HSE06 gives the (110) face of WPt₅Zn₄ (P4/mmm) (5.9 Å thick) (remark: doubtful: it includes the strain energy of another functional's geometry) a surface energy γ of 1.99 J/m^2.
PET-OMat-S (machine-learned potential) gives TiTaW₂ (Imm2) a volume per atom of 16.7 Å³ per atom.
HSE06 predicts that the (10-10) face of MgY₂Rh₃ (P-3m1) (8.1 Å thick) has a calculated band gap of 0.00 eV.
PBEsol gives Sb_Te in NaInSeTe (Cc) (1/8 substitution) a total spin magnetic moment of the cell of 1 Bohr magnetons and a maximum atom-resolved spin moment of 0.320 Bohr magnetons.
PBEsol predicts that the (100) surface of Hf3Zr2Mn (Cmmm) (7.3 Å film) has a density of states N(E) averaged over approximately EF ± 0.2 eV of 1.490 states/eV per atom.
HSE06 gives the (11-20) surface of SrUO4 (R-3m) (7.8 Å film) a calculated band gap of 3.59 eV.
r2SCAN+rVV10 gives Ir substituting for Co in CoPO4 (Pnma) (1 in 8) (remark: not the ground state) a total spin magnetic moment of the cell of 28 Bohr magnetons and a maximum atom-resolved spin moment of 3.009 Bohr magnetons.
EAM (force field) predicts that Ti₄Co₂Al₅ (P2/m) (remark: doubtful: it relaxed to a cell whose proportions differ from the given one's by over 8%) has a bulk elastic modulus of 63 GPa.
HSEsol+SOC gives InGa₆As₇ (Imm2) a calculated maximum bandgap in the neighbourhood of the Fermi energy of 0.897 eV and a calculated energy separation between the highest filled and lowest empty states of 0.897 eV.
HSE06 predicts that MnTiVSe4 (P1) has a calculated maximum bandgap in the neighbourhood of the Fermi energy of 0.908 eV, a calculated energy separation between the highest filled and lowest empty states of 0.908 eV and a maximum atom-resolved spin moment of 4.516 Bohr magnetons.
LDA gives the (110) face of MgPd₂Cu (Fm-3m) (10.7 Å thick) (remark: doubtful: it includes the strain energy of another functional's geometry) a surface energy γ of 1.62 J/m^2.
SCAN+rVV10 predicts that the (100) face of Ga₃NAsSb (Imm2) (7.5 Å thick) (remark: doubtful: it includes the strain energy of another functional's geometry) has a surface energy γ of 0.52 J/m^2.
HSE06 gives Ba2Zn (I4/mmm) a density of states N(E) averaged over approximately EF ± 0.2 eV of 0.884 states/eV per atom and a Fermi-surface average of vF of 4.781 10⁵ m/s.
PBEsol gives MgHg2STeSe (P1) a Debye characteristic temperature from elastic data of 162.7 K.
MACE-MPA-0 (machine-learned potential) gives LiZn2GaSe4 (I-42m) a bulk elastic modulus of 46 GPa.
SevenNet-0 (machine-learned potential) predicts that Pb_In (4-fold site) in Au₂CuIn₂Sn (P-4m2) (1/8 substitution) has a substitution energy of 0.42 eV.
PBEsol predicts that the (101) face of VMo₄Ir₅ (P4/mmm) (10.8 Å thick) has a density of states N(E) averaged over approximately EF ± 0.2 eV of 0.923 states/eV per atom.
BEEF-vdW gives W_Mo (8-fold site) in TaMo₄ (I4/mmm) (1/20 substitution) a density of states N(E) averaged over approximately EF ± 0.4 eV of 0.496 states/eV per atom.
r2SCAN gives neutral Vac_Ni (site 3 of 5) in CrNi₁₄Ga (P4/mmm) (32 atoms/cell) a density of states N(E) averaged over approximately EF ± 0.4 eV of 1.096 states/eV per atom, a degree of spin polarisation around EF of -43.42 %, a total spin magnetic moment of the cell of 22.34 Bohr magnetons and a maximum atom-resolved spin moment of 2.793 Bohr magnetons.
HSE06 predicts that Br_S (site 1 of 3) in HfSnS₃Se (Imm2) (1/12 substitution) (remark: doubtful: it includes the strain energy of another functional's geometry) has a substitution energy of -0.41 eV.
optPBE-vdW gives the (10-10) surface of Sc2Zn2O5 (P-3m1) (11.0 Å film) (remark: doubtful: it includes the strain energy of another functional's geometry) a surface energy γ of 1.34 J/m^2.
PBEsol gives Fe_Pt (4-fold site) in Sr₂IrPt₃Al₄ (C222) (1/9 substitution) a density of states N(E) averaged over approximately EF ± 0.4 eV of 0.489 states/eV per atom, a degree of spin polarisation around EF of -8.10 %, a total spin magnetic moment of the cell of 0.277 Bohr magnetons and a maximum atom-resolved spin moment of 0.499 Bohr magnetons.
r2SCAN+D3(BJ) predicts that the (100) surface of LiCdPSe4 (I-4) (6.2 Å film) has an EA of 3.77 eV.
HSE06 gives Hf₈FeCoZn₂ (I4/mmm) a calculated band gap of 0.00 eV.